DFT results

crystal; space group; case; method; remark; result
MgGeN2; P-4m2; (100) face; r2SCAN+rVV10; -; specific surface energy 2.43 J/m^2
Na3IrB; P4/nmm; -; r2SCAN, for the best-conducting or the mean polarisation; above a zero of ε1 at 3.22 eV that is too damped to count; ħω_p of the lowest plasmon (most conductive polarisation or polarisation average) 8.50 eV